Simulation summary

CrN4TiZr2 (R3m, no. 160) | PET-OMat-S (machine-learned potential) | volume per atom: 10.6 A^3/atom
Cu4IrZn2 (R3m, no. 160) | PET-OMat-S (machine-learned potential) | Hill-averaged shear modulus G_H: 42.40 GPa | Hill-averaged Young's modulus: 115.3 GPa | elastic tensor component C11: 216.8 GPa | elastic tensor component C12: 114.1 GPa | elastic tensor component C13: 90.60 GPa | elastic tensor component C33: 209.8 GPa
Cd6O8Ti (Fm-3m, no. 225) | TM | enthalpy of formation: -1.51 eV/atom
CaO3Ti (Amm2, no. 38) | HSE | average electron effective mass: 0.73 m₀
Li2Pd3Sr (P6/mmm, no. 191) | PET-OMat-S (machine-learned potential) (remark: without LO-TO splitting) | highest phonon wavenumber at q = 0 (without LO–TO splitting): 440 cm^-1
ordered Ta1.5Nb0.5WCo (Pmm2, no. 25), constrained to the Ta3NbW2Ru2 lattice | MS-B86bl | net spin moment: 0.33 μB per atom
GeRuSi (Pnma) | r²SCAN | a-axis lattice constant: 5.933 angstrom | lattice constant b: 4.287 angstrom | lattice parameter c: 6.962 angstrom | mass per unit volume: 7.569 g/cm³ | nearest-neighbor distance averaged over all atoms: 2.452 angstrom
LiSc4Ir2 (R-3m) | GGA-PBEsol (remark: without LO-TO splitting) | highest phonon wavenumber at q = 0 (without LO–TO splitting): 401 cm^-1
Ta5Mn4Fe (P4/mmm) | GGA-PBEsol | incompressibility: 256 GPa
ordered Al4.5Ga1.5N (P-3m1, no. 164) | HSE | lowest zone-center optical phonon frequency (negative if imaginary): -155.7 cm^-1
C4H12Cl2PtS2 (P21/c, no. 14), at 0.5 GPa | SCAN | average electron effective mass: 1.39 m₀
antifluorite GeMg2, +2% axial strain in the [001] direction | SCAN | calculated smallest direct gap: 1.419 eV; vs experiment: unstrained GeMg2 (antifluorite, Fm-3m): smallest direct gap 1.64 eV (E0 transition at k = 0, tentative assignment, electroreflectance)
O4TiW (I41md, no. 109) | DFT-LDA (remark: doubtful: it includes the strain energy of another functional's geometry) | enthalpy of formation: -2.80 eV/atom
CGeSi (Ima2, no. 46), at 1.5 GPa | r2SCAN+D3(BJ) | mean density of states in a window of roughly ±0.2 eV centred on E_F: 0.356 states/eV per atom
CuAgGeS3 (Cm), -2.25% biaxial strain in the (001) plane | GGA-PBEsol | first-shell Ag bond distance (max.): 2.498 angstrom | strain component in the direction normal to (001): 2.687 %
A15 GeMo3, at 6 GPa | r²SCAN | a-axis lattice constant: 4.904 angstrom | mass per unit volume: 10.15 g/cm³ | nearest-neighbor distance averaged over all atoms: 2.524 angstrom | minimum distance from Ge to its nearest neighbors: 2.741 angstrom | first-shell Ge bond distance (max.): 2.741 angstrom | ΔV/V_0: -2.228 %; vs experiment: GeMo3 (A15, Pm-3n) at ambient pressure: a = 4.933 Å; GeMo3 (cubic, Pm-3n) at ambient pressure: density 9.7 g/cm³
Ga2Ge2Te7 (C2/m, no. 12) | PET-OMat-S (machine-learned potential) | enthalpy of formation: 0.01 eV/atom
ordered ScRh2Sn0.5Ge0.5 (P4/nmm, no. 129) | r²SCAN | elastic tensor component C44: 84.79 GPa | Poisson's ratio (Voigt–Reuss–Hill average): 0.313 | polycrystalline longitudinal elastic wave velocity v_l: 5.504 km s⁻¹ | polycrystalline transverse sound velocity: 2.873 km s⁻¹ | Debye temperature derived from elastic moduli: 382.9 K
HfNi2Si2 (I4/mmm, no. 139), +1.5% axial strain in the [100] direction | DFT-LDA | mean density of states in a window of roughly ±0.2 eV centred on E_F: 0.505 states/eV per atom
AsCuOPt (P4/nmm, no. 129) | GGA-PBEsol | volume per atom: 16.4 A^3/atom
Cs2F6KRh (Fm-3m, no. 225) | HSE | mass per unit volume: 4.541 g/cm³ | nearest-neighbor distance averaged over all atoms: 2.297 angstrom | a-axis lattice constant: 9.139 angstrom | average K-site bond length (6 nearest neighbors): 2.584 angstrom; vs experiment: density 4.59 g/cm³ (elpasolite, powder), a = 9.049 Å (elpasolite, powder)
CdK2Sb2Sr (P-4m2, no. 115) | r²SCAN | calculated smallest direct gap: 0.989 eV
RbCaH3 (Pm-3m), +2.4% biaxial strain in the (001) plane, other dimensions held | G0W0+BSE | E_b (lowest direct exciton): 0.709 eV | energy of the first bright exciton: 5.156 eV | n_BSE(589 nm): 1.814
TaW (Cmme, no. 67), constrained to the WMo lattice | GGA-PBEsol (remark: doubtful) | average band velocity magnitude at E_F: 6.280 10⁵ m/s
Cs2O6PdTe (P-3m1, no. 164) | GGA-PBEsol | average electron effective mass: 4.33 m₀
CsIO3 (R3m, no. 160), -2.4% (0001) biaxial strain | GGA-PBEsol | energy relative to the unstrained structure: 4.953 meV/atom | ⟨σ_∥⟩ (tension positive): -1.652 GPa
TiFePd2 (I4/mmm) | PBEsol+SOC | mean density of states in a window of roughly ±0.2 eV centred on E_F: 0.738 states/eV per atom | largest atomic spin magnetic moment: 2.619 μ_B | maximum absolute local orbital moment: 0.077 μ_B
ordered PtGe0.5Sn0.5 (Pmma, no. 51) | HSE (remark: doubtful: it includes the strain energy of another functional's geometry) | energy per atom referenced to the Pmmn atomic arrangement: 51.62 meV/atom
BiSe2 (C2/m, no. 12), -3.6% axial strain in the [010] direction | r2SCAN+D3(BJ) | calculated VBM–CBM gap: 0.87 eV
HLi2S4Sb (P1, no. 1) | GGA-PBEsol (remark: doubtful) | direction-averaged hole mass m_h (harmonic mean): 1.636 m₀
CaMg2BN3 (I4/mmm) | r²SCAN | elastic tensor component C33: 172.6 GPa | elastic tensor component C44: 29.43 GPa | Poisson's ratio (Voigt–Reuss–Hill average): 0.318 | polycrystalline longitudinal elastic wave velocity v_l: 7.747 km s⁻¹ | polycrystalline transverse sound velocity: 4.004 km s⁻¹ | Debye temperature derived from elastic moduli: 580.5 K
Ca2SiS4 (P21/m) | GGA-PBEsol | volume per atom: 21.5 A^3/atom